Crystal	Case	Functional	Sphere-integrated magnetic moment on the W after 140.06 fs [Bohr magnetons]	Sphere-integrated magnetic moment on the W after 182.01 fs [Bohr magnetons]	Sphere-integrated magnetic moment on the W after 232.31 fs [Bohr magnetons]	Sphere-integrated magnetic moment on the W after 286.3 fs [Bohr magnetons]
tungsten (110) (clean starting surface, added oxygen coverage 7.1 nm⁻²)	recoil ejection of W from the surface, kick along the outward normal to the W atom, which has 10 W-W and 2 W-O bonds to the surface and lies 1.15 Å below the highest atom, 0.85 nm² cell at 0 K, one trajectory after a recoil of 14.09 eV	r2SCAN molecular dynamics	4.25	4.38	4.50	4.52